## single Cu adatom on Ru(0001) with Mg in a quarter of its top layer
transition-state theory on RPBE with PBEsol's prefactor results
remark: not checked against measurements; the added element's arrangement is assumed
adatom hop rate per path along the easy diffusion direction at 25 °C: 1700 s⁻¹
adatom hop rate per path along the easy diffusion direction at 100 °C: 120000 s⁻¹
adatom hop rate per path along the easy diffusion direction at 250 °C: 1.6e+07 s⁻¹
adatom hop rate per path along the easy diffusion direction at 400 °C: 2.4e+08 s⁻¹